First-principles data

With ωB97M-V/SMD//B3LYP-D4, we obtain for the aqueous reaction SiF$_{3}$-NH$_{2}$ + HF + H$_{3}$O⁺ (Si–N cleavage, silicon nitride cluster model) (extra explicit H2O: 3, etchant: 1 mol/L, preassociated, mechanism: associative) (remark: this method missed its lab check) an electronic energy ΔE of the product complex referenced to the free reactants of -188.7 kJ mol⁻¹.

With ωB97M-V/SMD//B3LYP-D4, we obtain for In–Sb bond cleavage in InCl$_{2}$(H$_{2}$O)-SbH$_{2}$ (a cluster model of InSb) by H$_{3}$PO$_{4}$ in aqueous solution (explicit solvation by 3 further H2O, 1 mol dm⁻³ etchant, mechanism in which the metal first coordinates the new ligand) (remark: this method missed its lab check; includes the metal's uptake of water; the metal may hold too few waters) an electronic energy ΔE of the product complex referenced to the free reactants of -23.5 kJ mol⁻¹.

With ωB97M-V/SMD//B3LYP-D4, we obtain for the aqueous cleavage of the Si-Si bond of SiF-Si across the dimer of a nine-atom cage cut from Si(100) and capped with H (a cluster model of silicon) by F⁻ (extra explicit waters: 3, etchant: 1 M, mechanism: associative) (remark: this method missed its lab check) an electronic energy ΔE of the product complex referenced to the free reactants of -160.3 kJ mol⁻¹.

Calculations on the aqueous cleavage of the Si-O bond of Si(OSiH3)2(OH)-OSiH3 (a cluster model of SiO2) by HF with H3O⁺ (3 further explicit waters, etchant at 1 mol/L, its parts already together, associative path) with ωB97M-V/SMD//B3LYP-D4 (remark: this method missed its lab check) yield an electronic energy ΔE of the product complex referenced to the free reactants of -60.3 kJ mol⁻¹.

Calculations on the aqueous cleavage of the Si-N bond of Si(CH3)2(NH2)-NHSiH3 (a cluster model of SiCN) by H3PO4 (3 further explicit waters, etchant at 1 mol/L, associative path) with ωB97M-V/SMD//B3LYP-D4 (remark: this method missed its lab check) yield an electronic energy ΔE of the product complex referenced to the free reactants of -118.4 kJ mol⁻¹.

Calculations on the aqueous cleavage of the Si-N bond of Si(NH2)2F-NH2 (a cluster model of silicon nitride) by H3PO4 (3 further explicit waters, etchant at 1 mol/L, associative path) with ωB97M-V/SMD//B3LYP-D4 (remark: this method missed its lab check) yield an electronic energy ΔE of the product complex referenced to the free reactants of -210.5 kJ mol⁻¹.

With ωB97M-V/SMD//B3LYP-D4, we obtain for Si–N bond cleavage in the silicon nitride cluster model Si(NHSiH$_{3}$)$_{2}$F-NHSiH$_{3}$ by HF with HCl in aqueous solution (extra explicit H2O: 3, etchant: 1 mol/L, preassociated, mechanism: associative) (remark: this method missed its lab check) an electronic energy ΔE of the product complex referenced to the free reactants of -162.0 kJ mol⁻¹.

With ωB97M-V/SMD//B3LYP-D4, we obtain for the Si–O bond-breaking reaction of the SiO$_{2}$ model cluster Si(OH)$_{2}$F-OSi(OH)$_{3}$ with HF and H$_{3}$PO$_{4}$ in water (extra explicit H2O: 3, etchant: 1 mol/L, preassociated, mechanism: associative) (remark: this method missed its lab check) an electronic energy ΔE of the product complex referenced to the free reactants of -69.6 kJ mol⁻¹.